monoclinic ZnBeGe2N4 in Pc, #7, temperature: 300
functional: Boltzmann equation in r2SCAN
directionally averaged lattice contribution to the thermal conductivity at 300 K (DFT, r2SCAN): 43.05 W/mK
κ_lat along the lowest-conductivity axis (T = 300 K, BTE, r²SCAN): 40.41 W/mK
ratio of κL in the most conductive direction to that in the least conductive at 300 K (Boltzmann transport, r²SCAN): 1.12
mean relative phonon linewidth at 300 K (r2SCAN): 0.4 %
ratio of coherence conductivity κc to total lattice thermal conductivity κL at 300 K (BTE with the r2SCAN functional): 0.35 %